crystal; space group; system; method; theoretical direct band gap [eV]
Rb2TiCl4Br2; I4/m; on the lattice of Rb2ZrCl4Br2; HSE06; 3.294
CsAgCdTe2; #119; -; BLYP; 0.971